| compound | system | functional | remark | result |
|---|---|---|---|---|
| β-Si3N4(0001) functionalized with 6.0 NH2 and 6.0 NH per square nanometer | reaction Ga-N-H* + TiCl4 → Ga-N-TiCl3* + HCl (next cycle's ligand exchange; following N-H* + GaMe3 → N-GaMe2* + CH4 and then N-GaMe2* + NH3 → N-GaMe(NH2)* + CH4 and then N-GaMe(NH2)* + NH3 → N-Ga(NH2)2* + CH4; the grafted Ga is bonded to one N and one NH2 of the surface), A_cell = 1.50 nm² | HSE06-D3(BJ)//r²SCAN+rVV10 with a ωB97M-V cluster correction | not checked against measurements | pre-reaction adsorption energy (negative = energetically favorable) -2.20 eV; E(separated products) − E(separated reactants) -0.33 eV; E(adsorbed products before desorption) − E(separated reactants) -1.32 eV; ΔE for desorption of the volatile product 1.00 eV |
| (101)-oriented alpha-cristobalite SiO2 with a silanol number of 4.9 OH/nm2 (all single silanols) | reaction O-BCl(OH)* + H2O → O-B(OH)2* + HCl (co-reactant's ligand exchange; following O-H* + BCl3 → O-BCl2* + HCl and then O-BCl2* + H2O → O-BCl(OH)* + HCl; the grafted B is bonded to one O of the surface), A_cell = 1.63 nm² | r²SCAN+rVV10 | not checked against measurements | pre-reaction adsorption energy (negative = energetically favorable) -0.75 eV; E(separated products) − E(separated reactants) -0.42 eV; E(adsorbed products before desorption) − E(separated reactants) -0.91 eV; ΔE for desorption of the volatile product 0.48 eV |
| Si(111) with a full layer of F, one on each top Si atom | etch step ClF(g) → Cl (on the site's own Si) + F (on the site's own Si), with the surface's Si-Si (the named bond) and Si-F parted, and Si-F formed (the first reaction of ClF near the Si-Si back bond of (*Si)3SiF), 1.15 nm² slab cell | HSE06-D3(BJ)//r²SCAN+rVV10 | not checked against measurements | adsorption energy of the reactant in the initial state, negative when bound -0.09 eV; energy change from the separated reactants to the product -3.70 eV |
| chlorinated α-Al2O3(0001) with surface densities of 5.1 nm⁻² terminal Cl and 5.1 nm⁻² bridging OH | reaction O-H* + AlMe3 → O-AlMe2* + CH4 (first ligand exchange), A_cell = 1.37 nm² | r²SCAN+rVV10 | not checked against measurements | pre-reaction adsorption energy (negative = energetically favorable) -0.54 eV; E(separated products) − E(separated reactants) -1.93 eV; E(adsorbed products before desorption) − E(separated reactants) -2.03 eV; ΔE for desorption of the volatile product 0.10 eV |
| hydroxylated m-HfO2(-111) (2.3 terminal OH nm⁻², 2.3 bridging OH nm⁻²) | reaction CoCp(CO)2 → Co(C5H5)(CO)* + CO (neutral ligand's displacement), in-plane supercell area 1.31 nm² | rev-vdW-DF2//r²SCAN+rVV10 | not checked against measurements | ΔE_ads before reaction (negative if bound) -0.77 eV; energy of reaction between isolated reactants and isolated products 0.93 eV; best-site reaction energy including product desorption, from separated reactants to separated products (best of the sites found) 0.75 eV; energy of reaction from isolated reactants to adsorbed products, before any product desorbs 0.36 eV; energy cost of desorbing the gaseous product from the surface 0.57 eV |
| (111) face of germanium capped with hydrogen atoms | reaction GeH4(g) + H* → GeH3* + H2(g) (exchange with a surface group; the molecule's Ge atom gives one of its own H atoms to the leaving group, and takes the surface's) at a surface Ge atom, in-plane supercell area 1.25 nm² | ωB97M-V//r²SCAN+rVV10 | not checked against measurements | ΔE_ads before reaction (negative if bound) -0.16 eV; energy of reaction between isolated reactants and isolated products -0.39 eV; energy of reaction from isolated reactants to adsorbed products, before any product desorbs -0.44 eV; energy cost of desorbing the gaseous product from the surface 0.04 eV |
| SnF4 (001) | ligand transfer F* + TiCl4 → Cl* + TiFCl3, which hands Cl to a top Sn atom (originally bonded to 6 F; already with 1 Cl in place of as many F), 1.65 nm² slab cell | rev-vdW-DF2//r²SCAN+rVV10 | not checked against measurements | adsorption energy of the reactant in the initial state, negative when bound -0.24 eV; energy of reaction from the isolated reactants to the adsorbed products, without desorption 0.04 eV; reaction energy with the surface in its lowest-energy configuration found, separated reactants to separated products 0.33 eV |
| H-covered Si(001)-2×1 | reaction GeH3(g) + H* → GeH4(g) (abstraction by a radical) at a surface Ge atom next to Si, 2.36 nm² cell | HSE06-D3(BJ)//r²SCAN+rVV10 with a CCSD(T) cluster correction | not checked against measurements | pre-reaction adsorption energy (negative = energetically favorable) -0.29 eV; E(separated products) − E(separated reactants) -0.55 eV; E(adsorbed products before desorption) − E(separated reactants) -0.75 eV; ΔE for desorption of the volatile product 0.20 eV |